Calculated properties

| Formula | Space group | Case | Method | Remark | Result |
|---|---|---|---|---|---|
| monoclinic hafnium dioxide | #14 | lithium-titanium pair (Liᵢ–Ti_Hf), spin-polarized, total moment 1 μB at charge state +2 and 0 μB at charge state +1 | DD-r2SCAN | the same atoms are lower as another defect; the host also self-traps holes; from an extrapolated curve; such barriers missed their lab check, and real ones can be far lower | ΔE_b for hole capture, q = +1 (classical, from potential energy curves along the configuration coordinate) 0.05 eV; E_b (Marcus), hole capture, q = +1 0.06 eV |
| α-quartz SiO2 | P3221 | F on O's site next to S on O's site, net spin 1 μB at charge 0 and 0 μB at charge -1, in a metastable form at charge 0 | HISS | it has rearranged away from the named sites; one charge is never the lowest (negative U); one vibration describes it poorly; such barriers missed their lab check, and real ones can be far lower | classical activation energy for electron capture at charge 0, from the CC diagram 0.03 eV; E_b (Marcus), electron capture, q = 0 0.11 eV |
| α-aluminium oxide | #167 | carbon-for-oxygen substitution (C_O), spin magnetic moments of 1 and 0 μB in charge states -1 and -2, respectively, metastable in charge state -2 | r²SCAN | such barriers missed their lab check, and real ones can be far lower | classical activation energy for electron capture at charge -1, from the CC diagram 0.19 eV; E_b (Marcus), electron capture, q = -1 0.18 eV; E_b (Marcus), hole capture, q = -2 2.45 eV |
| c-silicon | - | oxygen-fluorine pair (Oᵢ–Fᵢ), spin magnetic moments of 1 and 0 μB in charge states 0 and -1, respectively, metastable in charge state -1 | DD-r2SCAN | one charge is never the lowest (negative U); one charge would lose its carrier to a band; such barriers missed their lab check, and real ones can be far lower | classical activation energy for electron capture at charge 0, from the CC diagram 0.07 eV; E_b (Marcus), electron capture, q = 0 0.06 eV; E_b (Marcus), hole capture, q = -1 2.07 eV |
| wurtzite gallium(III) nitride | #186 | vacancy-aluminum pair (Vac_Ga–Al_Ga), spin-polarized, total moment 1 μB at charge state -2 and 0 μB at charge state -3 | HISS | such barriers missed their lab check, and real ones can be far lower | classical activation energy for electron capture at charge -2, from the CC diagram 0.15 eV; E_b (Marcus), electron capture, q = -2 0.17 eV; E_b (Marcus), hole capture, q = -3 1.28 eV |
| anatase titania | - | bismuth-for-titanium substitution (Bi_Ti), spin-polarized, total moment 0 μB at charge state +1 and 1 μB at charge state 0 | HISS | one charge is never the lowest (negative U); such barriers missed their lab check, and real ones can be far lower | classical activation energy for electron capture at charge +1, from the CC diagram 0.02 eV; E_b (Marcus), electron capture, q = +1 0.02 eV |
| beta-Ga2O3 | C2/m | Ca on Ga's site next to interstitial H, on the Ga site with 6 O neighbours at a mean 2.00 Å, net spin 1 μB at charge +1 and 0 μB at charge 0 | HISS | such barriers missed their lab check, and real ones can be far lower | classical activation energy for electron capture at charge +1, from the CC diagram 1.25 eV; E_b (Marcus), electron capture, q = +1 1.45 eV |
| monoclinic zirconium oxide | #14 | barium-for-zirconium substitution (Ba_Zr), spin-polarized, total moment 1 μB at charge state +1 and 0 μB at charge state 0 | r²SCAN | the same atoms are lower as another defect; the host also self-traps holes; from an extrapolated curve; such barriers missed their lab check, and real ones can be far lower | ΔE_b for hole capture, q = 0 (classical, from potential energy curves along the configuration coordinate) 0.14 eV; E_b (Marcus), hole capture, q = 0 0.18 eV |